* Al2TaNbO8 in P2: PBEsol electron effective mass 1.60 m₀
* FGeSr in R-3m, rhombohedral: TASK electron effective mass 0.11 m₀
* CO2 in P42/mnm, at 2 GPa: rVV10 electron effective mass 0.76 m₀
* O4Pb3 in Pbam, orthorhombic, +1% biaxial strain parallel to (001): r2SCAN electron effective mass 0.55 m₀
* GaAl3BP5 in R3m: PBEsol electron effective mass 0.22 m₀
* BiFPbSe2 in P4/nmm, tetragonal, in the BaBiSe2F lattice: AM05 electron effective mass 0.18 m₀
* gamma-Ni2O4Si, uniaxial [111] strain of -1%: PBEsol electron effective mass 1.05 m₀
* Li3SbS3 in R-3: LDA electron effective mass 1.12 m₀
* Ga2In2SSe3 in Pm, monoclinic, -2.4% biaxial strain parallel to (001): HSE06+D3 electron effective mass 0.23 m₀
* CFN in Imm2, orthorhombic, at 1 GPa: rVV10 electron effective mass 0.79 m₀
* BaCsP in P4/nmm, tetragonal: r2SCAN+D4 electron effective mass 0.35 m₀
* AlNbF8 in Amm2: r2SCAN+D3(BJ) (remark: doubtful) electron effective mass 8.75 m₀